{"formula": "the reaction CH3CH2OH* → CH3CHOH* + H* on Ru(0001) precovered with 1.3 dmpd per nm²", "case": "1.59 nm² cell, dmpd: 2,4-dimethylpentadienyl", "xc": "harmonic transition-state theory on rev-vdW-DF2", "remark": "this method missed its lab check on clean surfaces' barriers", "log10 of the forward rate constant in s⁻¹ (200 °C)": 6.6, "log10 of the forward rate constant in s⁻¹ (300 °C)": 7.6, "log10 of the forward rate constant in s⁻¹ (400 °C)": 8.3, "log10 of the backward rate constant in s⁻¹ (300 °C, per site at unit coverages)": 5.7}
{"formula": "*CH3CH(CH3)NH2 → *CH3CH(CH3)NH + *H on Ni2Al3(10-11) (Al-terminated)", "xc": "harmonic transition-state theory on rev-vdW-DF2", "remark": "this method missed its lab check on barriers", "log10 of the forward rate constant in s⁻¹ (200 °C)": 6.7, "log10 of the forward rate constant in s⁻¹ (300 °C)": 7.8, "log10 of the forward rate constant in s⁻¹ (400 °C)": 8.7, "log10 of the backward rate constant in s⁻¹ (300 °C, per site at unit coverages)": -1.5, "log10 of the reaction probability per collision from the gas (300 °C)": 0.0}
{"formula": "the reaction Rh(CH3C(O)CHC(CH2)O)(acac)* → Rh(acac)* + CH3C(O)CHC(CH2)O* on Rh(100)", "case": "acac: acetylacetonate", "xc": "harmonic transition-state theory on r2SCAN+rVV10//rev-vdW-DF2", "remark": "the same calculation in rev-vdW-DF2 missed its lab check on barriers; DFT didn't follow the whole path", "log10 of the forward rate constant in s⁻¹ (200 °C)": 0.4, "log10 of the forward rate constant in s⁻¹ (300 °C)": 2.7, "log10 of the forward rate constant in s⁻¹ (400 °C)": 4.4, "log10 of the backward rate constant in s⁻¹ (300 °C, per site at unit coverages)": -0.1}
{"formula": "reaction Ir(C2H4)2(Cp)* → Ir(C2H4)2* + (Cp)* on Ir(111) precovered with 3.7 NH per nm²", "case": "periodic surface cell of 1.61 square nanometres", "xc": "harmonic transition-state theory on RPBE//rev-vdW-DF2", "remark": "the layer has a lower arrangement that the search missed; the search may have missed a lower arrangement of the layer; a lower path, on which other bonds change too, may exist; the saddle is mainly another motion than the bond's breaking; may be too fast, as any rise to the separated fragments isn't counted", "log10 of the forward rate constant in s⁻¹ (200 °C)": -11.6, "log10 of the forward rate constant in s⁻¹ (300 °C)": -7.4, "log10 of the forward rate constant in s⁻¹ (400 °C)": -4.4, "log10 of the reaction probability per collision from the gas (300 °C, if the layer doesn't block it)": -26.4}
{"formula": "surface reaction Cu(hfac)(cod)* -> Cu(cyclo[CCH2CH2CHCHCH2CH2CH])(hfac)* + H* over the Al-terminated (001) surface of θ-phase CuAl2 precovered with 3.8 C2H5 per nm²", "case": "1.83 nm² cell, cod: 1,5-cyclooctadiene, hfac: hexafluoroacetylacetonate", "xc": "harmonic transition-state theory on RPBE//rev-vdW-DF2", "remark": "the layer rearranges into a higher form than its reference, and a lower one may exist; an adsorbed state may be short-lived; it may split as it lands; the barrier may be too high, as the path starts above the reactants' lowest state; the surface itself rearranges; may be too fast, as any rise to the separated fragments isn't counted; the reactant is unbound in this method, so this means little", "log10 of the forward rate constant in s⁻¹ (200 °C)": -6.4, "log10 of the forward rate constant in s⁻¹ (300 °C)": -3.1, "log10 of the forward rate constant in s⁻¹ (400 °C)": -0.8}
{"formula": "reaction Mo(CH2CHCH2)(Cp)* → Mo(Cp)* + CH2CHCH2* on Mo(111)", "xc": "harmonic transition-state theory on optB88-vdW//rev-vdW-DF2", "remark": "the same calculation in rev-vdW-DF2 missed its lab check on barriers; an adsorbate's ring lies on the surface, and has nearly left its metal; the barrier may be too low, as DFT didn't follow the whole path", "log10 of the forward rate constant in s⁻¹ (200 °C)": 10.0, "log10 of the forward rate constant in s⁻¹ (300 °C)": 10.5, "log10 of the forward rate constant in s⁻¹ (400 °C)": 10.9}
{"formula": "dissociation step *AlH(CH3)F → *AlHF + *CH3 on the (110) facet of RuAl terminated by both Al and Ru", "xc": "harmonic transition-state theory on optB88-vdW//rev-vdW-DF2", "remark": "the same calculation in rev-vdW-DF2 missed its lab check on barriers; only an estimate, as no saddle converged", "log10 of the forward rate constant in s⁻¹ (200 °C)": 10.3, "log10 of the forward rate constant in s⁻¹ (300 °C)": 10.6, "log10 of the forward rate constant in s⁻¹ (400 °C)": 10.9, "log10 of the backward rate constant in s⁻¹ (300 °C, per site at unit coverages)": 10.3, "log10 of the reaction probability per collision from the gas (300 °C)": 0.0}